Within r2SCAN+rVV10, the (301) surface of stibnite Sb2S3 [Pnma] is found to have a surface formation energy of 0.28 J m⁻².
The (110) surface of Cu2InBSe4 [I-4] was studied in r2SCAN+rVV10, where its surface formation energy equals 0.50 J m⁻².
Within DFT (r2SCAN), double perovskite Ba$_{2}$MgMoO$_{6}$(111) is found to have a surface formation energy of 1.22 J m⁻².
Within DFT (r2SCAN), AlSiZr$_{2}$(110) [Amm2] is found to have a surface formation energy of 1.82 J m⁻².